Computed values

substitutional copper on an zirconium site in a-Ni<sub>50</sub>Zr<sub>50</sub>, mean of the per-site values by r²SCAN (remark: not checked against measurements; a learned potential made the glass; only 2 sites gave a value) → substitution energy (against bulk Cu and bulk Zr) 0.42 eV
surface reaction Mo(NH<sub>3</sub>)F(ads) → Mo(NH<sub>2</sub>)(HF)(ads) on Mo/N-terminated β-Mo<sub>2</sub>N(001) by harmonic transition-state theory on optB88-vdW//rev-vdW-DF2 (remark: the same calculation in rev-vdW-DF2 missed its lab check on barriers; probably too high; no saddle, and the path may rise further) → log10 of the forward rate constant in s⁻¹ (200 °C) -3.8, log10 of the forward rate constant in s⁻¹ (300 °C) -0.6, log10 of the forward rate constant in s⁻¹ (400 °C) 1.7, log10 of the backward rate constant in s⁻¹ (300 °C) 7.7
ordered PbZr<sub>0.5</sub>Ti<sub>0.5</sub>O<sub>3</sub> [R3m], Zr-site Zn, chemical potentials referenced to the elemental phases by rev-vdW-DF2 with HSE06 band edges (remark: not checked against measurements) → formation energy with Fermi level in mid gap 6.06 eV, most stable charge with Fermi level in mid gap -2 e
WSi<sub>2</sub> [I4/mmm], C11b phase, pure shear stress on the (011) plane in the [100] direction by r²SCAN → strain normal to the plane (at 1.4% shear strain) 0.0 %, strain normal to the plane (at 3.5% shear strain) 0.1 %, strain normal to the plane (at 7% shear strain) 0.5 %, strain normal to the plane (at 10.5% shear strain) 1.1 %, strain normal to the plane (at 14% shear strain) 2.0 %
adsorbed SiH<sub>2</sub>Cl<sub>2</sub> on a bare β-Si<sub>3</sub>N<sub>4</sub> (0001) surface, intact molecule, surface coverage 0.67 nm^-2 by r2SCAN+rVV10 (remark: not checked against measurements; partly dissociated, with a bond stretched by over 18%; the surface is metastable, as it has a lower form; at best metastable, as a reacted form is lower in r2SCAN+rVV10) → adsorption energy (negative if bound) -3.48 eV
ZrO<sub>2</sub> in the tetragonal P42/nmc structure with Ta replacing 12.5% of the cations and N replacing 6.25% of the anions, zero stress, one Zr<sub>28</sub>Ta<sub>4</sub>O<sub>60</sub>N<sub>4</sub> special quasirandom structure (SQS) by r2SCAN+rVV10 → density 6.597 g/cm³, effective polar phonon frequency 219 cm-1
the aqueous equilibrium [SiF(OH)4]⁻ ⇌ [SiO2F(OH)]²⁻ + H2O + H⁺ by ωB97M-V/SMD//B3LYP-D4 with 12 explicit outer waters (remark: this method missed its lab check; the method's mean absolute error on like measurements is 1.6 log units) → pKa at 25 °C 11.0, standard Gibbs energy of reaction at 25 °C 63.0 kJ/mol
a-InGaZnO (In:Ga:Zn = 4:2:3), In atom (bonded to 6 O; 2.77 Å from the defect) (the higher in coupling of 2 such) at interstitial H (charge -1; as a hydroxyl; nearest metals Zn at 2.4 Å, Zn at 2.6 Å, Ga at 2.7 Å, In at 2.8 Å and In at 2.8 Å) by r²SCAN (remark: such values missed their lab check, which had only other elements; a learned potential made the glass; metals trap two of the electrons, and in HSE06 such forms are almost never as stable as charge +1) → quadrupole coupling C_Q of ¹¹⁵In 125 MHz, field-gradient asymmetry η 0.77
gas-phase reaction WF6 + SiH(OSiH3)3 → WHF5 + SiF(OSiH3)3, second reactant: a molecular model of a hydride; surface modeled: silica by r2SCAN-D4//ωB97X-D3(BJ) (remark: not checked against measurements) → reaction enthalpy at 298 K 26.4 kJ/mol
zinc-blende GaAs [F-43m], interstitial As, charge 0, spin 1/2, about Cs symmetry, nucleus: Ga with 5 As at 2.44 to 2.72 Å, 2.72 Å from the atom with the most spin, mean of 2 alike by r2SCAN on HSE06 geometries (remark: the isotropic part lacks core polarization; in a test radical the isotropic part was over 25% off the all-electron value) → isotropic ⁶⁹Ga hyperfine coupling a -77.3 MHz, axial ⁶⁹Ga hyperfine coupling b (A∥ = a + 2b) -3.64 MHz
monoclinic ZrO2 [P21/c], Fe on Zr's site, charge 0, spin 2, about C1 symmetry, nucleus: Fe with 6 O at 1.82 to 2.31 Å, part of the defect and with the most spin by PBEsol on HSE06 geometries (remark: transition-metal guests' couplings missed their lab check; the ground state is unsure; the orbital term is left out, and may be large) → isotropic ⁵⁷Fe hyperfine coupling a -12.8 MHz, axial ⁵⁷Fe hyperfine coupling b (A∥ = a + 2b) 3.53 MHz
second transition state in the aqueous oxidation of the Si-Si bond of SiH(GeH3)(SiH3)-SiH3 (a cluster model of SiGe) by HO2⁻, 3 further explicit waters, etchant at 1 mol/L, multistep oxidation; at this point: Si-O forms, Si-Si breaks and O-O breaks by B3LYP-D4/C-PCM → Si-Si distance (bond to the leaving group) 2.512 Å, magnitude of the imaginary frequency 332 cm-1, Si-O distance (forming bond) 2.638 Å, angle between the forming bond and the bond to the leaving group 40 degrees
Pd_Te point defect in suspended monolayer 2H-MoTe<sub>2</sub> by HSE (remark: a hybrid suits the metal reservoir poorly; a lower bound, as the guest's own compounds aren't counted; not checked against measurements) → formation energy when neutral (Mo-rich, with Pd from fcc Pd) 1.43 eV, formation energy when neutral (Te-rich, with Pd from fcc Pd) 1.93 eV
the aqueous cleavage of the Si-Si bond of Si(GeH3)2(OH)-SiH3 (a cluster model of SiGe) by F⁻, 3 further explicit waters, etchant at 1 mol/L, associative path by PBE0-D3(BJ)/SMD//B3LYP-D4 (remark: this method missed its lab check) → Gibbs energy barrier at 25 °C (largest rise from the reactants or any minimum reached first) 76.7 kJ/mol, log10 of the Eyring rate per bond in s⁻¹ (25 °C, 1 mol/L of etchant) -0.6
Al<sub>2</sub>O<sub>3</sub>/Ge(001), O atom (bonded to 3 Al at 1.76 to 1.89 Å; 4.9 Å into the amorphous Al2O3 from the interface) in a stack by r2SCAN ΔSCF on HSE06 geometries (remark: atoms' shifts narrowly missed their lab check; one small model of the interface) → core-level O 1s binding-energy shift (relative to the mean line inside the amorphous Al2O3) 0.11 eV
an isolated pair of neutral Fe and Te atoms, lowest electronic state found, the interaction energy over the bare nuclei's repulsion by scalar-relativistic r2SCAN (remark: not checked against measurements) → screening function (2.2 Å apart) -0.000309